DFT results

a-Ga₂Zr₂O₇ deposited on GaN by r²SCAN with hybrid band edges (remark: a learned potential made the glass; this method failed a lab check: barrier for electrons) -> electron barrier 1.36 eV